RPA@r2SCAN gives ordered PtTe0.5Se0.5 [No. 187] an energy of mixing from PtTe and PtSe in the P63/mmc structure of -2.664 meV/atom.
SCAN gives Pt3Te2Se [No. 155] (remark: doubtful: it includes the strain energy of another functional's geometry) an energy of mixing from PtTe and PtSe in the P63/mmc structure of -1.586 meV/atom.